Simulation summary

GaSi2HS in P3m1, #156; rev-vdW-DF2; heat of formation -0.24 eV/atom